Calculated properties

At the HSE06 level, substitutional niobium in diamond cubic Si in Fd-3m (charge 0, spin 1/2, about D2d symmetry, nucleus: Si with 4 Si at 2.35 to 2.36 Å, 7.7 Å from the atom with the most spin, mean of 8 alike) (remark: the isotropic part lacks core polarization) shows a smallest-magnitude principal value of the ²⁹Si hyperfine tensor of -0.84 MHz, an intermediate-magnitude principal value of the ²⁹Si hyperfine tensor of -1.01 MHz and a ²⁹Si HF tensor principal value A_ii (largest in magnitude) of -1.08 MHz.